First-principles data

With HSE06@PBE, we obtain for KYHf$_2$O$_6$ in Fm$\bar{3}$m a calculated band gap of 4.45 eV.
With DFT-r2SCAN, we obtain for a sheet of InGaS2 a calculated band gap of 2.20 eV.
With GW (G0W0 from PBE), we obtain for Ge3Si5 in Cmm2 a calculated band gap of 0.81 eV.
Calculations on InScN2 in P-4m2 (+1% biaxial strain in the (001) plane, other dimensions held) with PBE0 yield a calculated band gap of 3.00 eV.